Simulation summary

With r2SCAN+rVV10, we obtain for tetragonal (P42/nmc) HfO₂:Sc with Sc at a cation-site fraction of 12.5% and compensating V_O at an O-site fraction of 3.12% (film constrained in plane to the (001) net of the polar phase, biaxially strained by +2%, own lowest-energy orientation, alloy modeled by one Hf₂₈Sc₄O₆₂ SQS) (remark: the tetragonal cell is distorted, and is tetragonal only on average) a mean Bader charge of Sc of 2.12 e, a mean Bader charge of Hf of 2.72 e and a mean Bader charge of O of -1.37 e.

With GGA-PBEsol, we obtain for interstitial Sn in zinc-blende SiGe in F-43m (an ordered alloy, in the lowest form on its migration path) (remark: a rival form or path lies close; not checked against measurements) a relaxation volume (charge 0) of 26.0 Å³.

Calculations on an ordered monolayer of the phosphonic acid C2H7O3P (R-PO(OH)2 → RPO3H* + H*, R = ethyl, H* on a surface anion) on adsorbate-free monoclinic HfO₂(001) surface (Γ = 2.53 molecules nm⁻², 2/cell) with rev-vdW-DF2 (remark: protons moved, so the layer isn't quite the equation's product; includes a rearrangement of the surface) yield a mean number of bonds to the surface of 4 per molecule and a mean bond length from the molecule's O to the surface's Hf of 2.25 Å.

Calculations on the reaction SiMe3(NMe2) → SiMe3* + NMe2* (dissociative adsorption) on clean Au(111) (periodic surface cell, 1.16 nm²) with RPBE//r2SCAN+rVV10 (remark: r2SCAN+rVV10 missed its lab check on barriers; a structure isn't fully relaxed) yield a reverse barrier of 0.61 eV.

Calculations on Sc (single atom) / free-standing pristine 1L GaS with HSE06+rVV10 on r2SCAN+rVV10 geometries (remark: not checked against measurements; a trap on the path costs more to leave; the highest hop lies on one face, not in the crossing; this method shows no barrier at that structure) yield a barrier to pass through the sheet from where it lands of -0.01 eV.

Calculations on an interstitially incorporated O₂ molecule in amorphous-phase Ga₂O₃ (mean for sites next to voids, Fermi energy at the conduction band edge, with respect to gaseous O₂) with r²SCAN (remark: a learned potential made the glass; not checked against measurements, and a related check on crystals missed; without dispersion) yield a formation energy (charge 0) of 0.53 eV, a formation energy (charge -1) of -0.14 eV and a formation energy (charge -2) of -1.07 eV.

With HSE06 on r2SCAN+rVV10 geometries, we obtain for Pca2₁ HfO₂ with Gd on 3.12% and Ta on 3.12% of the cation sites (stress-free boundary conditions, one quasirandom Hf₃₀GdTaO₆₄ simulation cell, whole-cell polarization switching that swaps polar and spacer layers) (remark: not checked against measurements; may be too low, as this method's own top may lie elsewhere; another path to the same state is lower) a switching barrier of 40.5 meV per formula unit.

With GGA-PBEsol, we obtain for BaLi₂Si in #59 (structure optimized with r2SCAN, axes chosen so that b > c > a) a mean Fermi velocity of 3.53 ×10⁵ m/s.

With HISS, we obtain for the (Bi_Si + Zn_Si) complex in diamond cubic Si (total spin moment of 1 μB in the 0 charge state and 0 μB in the -1 charge state) (remark: such values missed their lab check) a vertical emission energy if radiative (electron capture at charge 0) of 0.80 eV, a vertical photoionization energy (electron release from charge -1) of 1.13 eV, a vertical emission energy if radiative (hole capture at charge -1) of 0.29 eV and a vertical photoionization energy (hole release from charge 0) of 0.62 eV.

Calculations on a freestanding (110) thin film (t = 0.61 nm) of AlNi in #221 (slab of 3 atomic layers, ordered F adlayer (8.6 atoms/nm²) on the top surface) with r²SCAN (remark: not checked against measurements) yield an adsorption energy per F atom (against ½ F2, negative if bound, without zero-point energy) of -3.92 eV.

Calculations on an O atom (of a hydroxyl; neighbours In at 2.17 Å (which has 5 O), In at 2.29 Å (5 O), In at 2.38 Å (5 O); H at 0.972 Å; 0.97 Å from the defect) at an O vacancy holding two H (charge +2; as one H on metal and a hydroxyl; the missing O was bonded to 4 In; nearest metals In at 2.0 Å, In at 2.2 Å, In at 2.3 Å, In at 2.5 Å and Ga at 3.5 Å) in amorphous In-Ga-Zn-O (In:Ga:Zn = 3:1:2) with LAK ΔSCF on r2SCAN geometries (remark: a learned potential made the glass; includes a lasting rearrangement of the glass; without the cell's charged background, about 0.2 eV higher per unit of positive charge) yield a core-level O 1s binding-energy shift (relative to its element's mean in the defect-free film) of 2.25 eV.

Calculations on S solute atom at the [11̄0]-axis Σ11 symmetric tilt CSL boundary on the (113) plane of fcc Cu (replacing copper 1.2 Å from the grain-boundary plane, one solute atom for every 0.85 nm²) with r²SCAN (remark: this method missed its lab check) yield a segregation energy from a substitutional site in bulk Cu (negative if bound) of -0.38 eV.

Calculations on an isolated pair of neutral Ru and Ag atoms (lowest electronic state found, relative to the separate atoms) with scalar-relativistic CCSD(T) (remark: not checked against measurements) yield an interaction energy (0.4 Å apart) of 5648.8 eV, an interaction energy (0.45 Å apart) of 4026.6 eV, an interaction energy (0.6 Å apart) of 1699.0 eV, an interaction energy (0.7 Å apart) of 983.6 eV, an interaction energy (0.8 Å apart) of 567.5 eV and an interaction energy (0.9 Å apart) of 337.7 eV.

Calculations on an added Al atom in a-HfSiO₄ (net charge +3, mean of the cells) with r²SCAN (remark: not checked against measurements; a learned potential made the glass) yield a barrier to migrate 10 Å from its lowest site of 3.09 eV.

With r²SCAN, we obtain for the 14 O atoms (those within 4 Å of the defect) at an O vacancy holding one H (charge -1; as H on metal; the missing O was bonded to 2 In, 1 Ga and 1 Zn; nearest metals Ga at 2.1 Å, In at 2.1 Å, Zn at 2.4 Å, In at 2.5 Å and In at 3.6 Å) in amorphous In-Ga-Zn-O (In:Ga:Zn = 3:2:1) (remark: not checked against measurements; a learned potential made the glass; metals trap two of the electrons, and in HSE06 such forms are almost never as stable as charge +1; includes a lasting rearrangement of the glass; without the cell's charged background, about 0.2 eV higher per unit of positive charge) a mean initial-state O 1s binding-energy shift (relative to the same atoms without the defect) of -0.18 eV.

Calculations on the reaction N-H* + Mo(NtBu)2(NMe2)2 → N-Mo(NtBu)2(NMe2)* + HNMe2 (Mo(NtBu)2(NMe2)2 = bis(tert-butylimido)bis(dimethylamido)molybdenum) on a-Si₃N₄ slab terminated by NH₂ (4.3 nm⁻²) and NH (4.3 nm⁻²) (simulation cell cross-section 2.33 nm²) with optB88-vdW//r2SCAN+rVV10 (remark: r2SCAN+rVV10 missed its lab check on barriers; its edge-sharing tetrahedra may be unusually reactive; one patch of a glass that a learned potential made; the slab has a lower form) yield an activation barrier (from the adsorbed state) of 0.73 eV and a transition-state energy (relative to the separated reactants) of -0.57 eV.

With rev-vdW-DF2, we obtain for the atomic H adsorbate on the Si-terminated NiSi₂ (111) facet (H coverage 2.0 atoms/nm², lowest-energy site) a largest displacement of a host atom of 0.04 Å and a strain energy of the host lattice of 0.04 eV.

Calculations on the point defect Wᵢ in 4H-CSi in #186 (4H polytype, charge +3, spin 1/2, about Cs symmetry, nucleus: C with 3 Si at 1.87 to 1.97 Å and 1 W at 1.98 Å, 1.98 Å from the atom with the most spin) with DD-PBE0 on HSE06 geometries yield an isotropic ¹³C hyperfine coupling a of -1.83 MHz, an axial ¹³C hyperfine coupling b (A∥ = a + 2b) of 13.0 MHz and a net spin on the atom (in its Voronoi cell) of 0.119 electrons.

With PBE0-D3(BJ)//ωB97X-D3(BJ), we obtain for free-electron attachment to vapor-phase CF₃CH₂OCF₂CHF₂ releasing one fluorine atom and leaving CHF₂CFOCH₂CF₃⁻ as a loosely bound adduct of its fragments (parent molecule: 1,1,2,2-tetrafluoroethyl 2,2,2-trifluoroethyl ether) (remark: not checked against measurements) a thermochemical threshold energy at 0 K of 1.96 eV.

With LAK on r2SCAN geometries, we obtain for a Ga atom (bonded to 5 O; to 4 O without the defect; 2.67 Å from the defect) at interstitial H (charge +1; as a hydroxyl; nearest metals Zn at 2.2 Å, Zn at 2.4 Å, Zn at 2.5 Å, Ga at 2.7 Å and Zn at 2.9 Å) in amorphous Ga-Zn mixed oxide with a molar Ga-to-Zn ratio of 2:1 (remark: such values missed their lab check; a learned potential made the glass) a quadrupole coupling C_Q of ⁷¹Ga of 14.5 MHz.

Calculations on interstitial H in amorphous Ga-Zn oxide (Ga:Zn = 5:1) (174-atom sample no. 6, Fermi level at the conduction band minimum, against ½H2) with HISS (remark: a learned potential made the glass; the activation energy is too high, to judge by measurements) yield a lowest formation energy plus long-range migration barrier (charge +1) of 1.50 eV.

With HSE06 on r2SCAN geometries, we obtain for an O atom (bonded to 2 In and 2 Zn; 2.68 Å from the defect) at interstitial H (charge -1; as H on metal; nearest metals In at 2.1 Å, In at 2.2 Å, In at 2.2 Å, In at 2.9 Å and Zn at 2.9 Å) in amorphous In-Ga-Zn-O (In:Ga:Zn = 5:1:6) (remark: such values missed their lab check; a learned potential made the glass; usually not the lowest form at this charge) a quadrupole coupling C_Q of ¹⁷O of 3.16 MHz.

With transition-state theory on rev-vdW-DF2//r2SCAN+rVV10, we obtain for the reaction Si(OH)(OtBu)3 → C12H27O4Si* + H* (by O-H scission; Si(OH)(OtBu)3 = tris(tert-butoxy)(hydroxy)silane) on bare Ru(0001) (1.01 nm² cell, gas at 10 Pa) (remark: this method missed its lab check on sticking probabilities; crowded by its periodic images; with estimated vibrations) a log10 of the net rate per site in s⁻¹, ignoring competing reactions (150 °C) of 4.2, a log10 of the net rate per site in s⁻¹, ignoring competing reactions (250 °C) of 4.2, a log10 of the net rate per site in s⁻¹, ignoring competing reactions (350 °C) of 4.1 and a log10 of the net rate per site in s⁻¹, ignoring competing reactions (450 °C) of 4.0.

Calculations on the reaction O-H* + SiMe3(NMe2) → O-SiMe3* + HNMe2 (SiMe3(NMe2) = (dimethylamino)trimethylsilane) on disordered RuO2 layer on Ru(0001), with 3.8 OH per nm² (a model of ruthenium's native oxide) (1.57 nm² cell, gas at 10 Pa) with transition-state theory on r2SCAN+rVV10 (remark: this method missed its lab check on sticking probabilities; a structure isn't fully relaxed; its electronic state is in doubt; one patch of a glass that a learned potential made; other bonds change too; with estimated vibrations) yield a log10 of the reverse rate constant in s⁻¹ (250 °C) of -3.4 and a log10 of the reaction probability per collision (250 °C) of -0.6.

With r²SCAN, we obtain for the hcp Ru(0001) / 3.1 O atoms per nm² / CsCl-type RuAl(110) junction (listed bottom to top, 15:8 surface-cell match, strain ≤ 2%, close-packed rows parallel) (remark: an idealized interface) a mean Bader charge of the interlayer's O atoms of -1.64 e, a shortest O-Al distance of 1.75 Å and a shortest O-Ru distance of 2.05 Å.

With r2SCAN+rVV10, we obtain for ZrO₂ in the tetragonal P42/nmc phase (polar-phase (111) in-plane lattice, ε∥ = +3%, this phase in its lowest-energy epitaxial orientation) (remark: the tetragonal cell is distorted, and is tetragonal only on average; the atoms moved further after the cell was relaxed, which leaves some stress) a mean Born effective charge of Zr of 5.36 e and a mean Born effective charge of O of -2.68 e.

With ωB97M-V/SMD//B3LYP-D4 with no outer waters, we obtain for the aqueous conversion of [WO3(H3SiO4)]⁻ (tetrahedral, singlet, ligand bound by 1 O, protonated at O ×3) to [WO2(H3SiO4)(OH)2(H2O)]⁻ (octahedral, singlet, ligand bound by 1 O, protonated at O ×3) (balanced by liquid water; ligand, in any protonation state: silicate) (remark: not checked against measurements) a standard Gibbs energy change at 25 °C of 22.2 kJ/mol.

Calculations on In₃Zr in #139 (geometry optimized at the r²SCAN level) with LAK yield a product ρλ of resistivity and mean free path (constant mean free path, along a) of 19.0 ×10⁻¹⁶ Ω m², a product ρλ of resistivity and mean free path (constant mean free path, along c) of 43.3 ×10⁻¹⁶ Ω m² and a product ρλ of resistivity and mean free path (constant mean free path, from the conductivity's mean over directions) of 23.3 ×10⁻¹⁶ Ω m².

Calculations on the reactant complex of the gas-phase reaction HN(CH3)2 + Si(OH)3(Si(OH)3) → SiH(OH)3 + Si(OH)3(N(CH3)2) (singlet; second reactant: a molecular model of an oxygen vacancy, which is an Si-Si bond; surface modeled: silica) with r2SCAN-D4//ωB97X-D3(BJ) (remark: not checked against measurements) yield an enthalpy at 298 K relative to the separated reactants of -52.1 kJ/mol.

With HSE06-D3(BJ)//r2SCAN+rVV10, we obtain for the reaction O-H* + CoCp(CO)2 → O-Co(CO)2* + CpH (CoCp(CO)2 = dicarbonyl(cyclopentadienyl)cobalt) on Cu2O(100) with 5.6 bridging OH per nm² (a model of copper's native oxide) (1.43 nm² cell) (remark: not checked against measurements) a reaction energy (from the separated reactants to the adsorbed products) of 0.71 eV and a reaction energy (from the separated reactants to the separated products, with the surface annealed) of 1.08 eV.

With CCSD(T)//ωB97X-D3(BJ), we obtain for the gas-phase dissociation GeHEt → GeH + C2H5 (remark: not checked against measurements) a bond dissociation energy at 0 K of 2.54 eV.

With ωB97M-V/C-PCM//B3LYP-D4, we obtain for the aqueous oxidation of the Si-Si bond of Si(OH)-Si at a corner of a ten-atom cage cut from silicon and capped with H, as on a (111) face (a cluster model of silicon) by H2O2 (with 3 extra water molecules treated explicitly, 1 mol L⁻¹ etchant, oxidation via a multistep mechanism) (remark: this method missed its lab check) a Gibbs energy barrier at 25 °C (largest rise from the reactants or any minimum reached first) of 100.2 kJ/mol and a log10 of the Eyring rate per bond in s⁻¹ (25 °C, 1 mol/L of etchant) of -4.8.